Simulation summary

| Formula | Case | Method | Remark | ¹⁷O quadrupolar coupling constant C_Q [MHz] |
|---|---|---|---|---|
| underdense amorphous InGaZnO4 of density 5.53 g/cm³ | O atom (bonded to 3 Ga; 3.94 Å from the defect) at interstitial H (charge -1; as H on metal; nearest metals Zn at 1.8 Å, In at 1.9 Å, Ga at 2.6 Å, Zn at 2.7 Å and Ga at 3.4 Å) | HSE06 on r2SCAN geometries | such values missed their lab check; a learned potential made the glass; usually not the lowest form at this charge | 5.09 |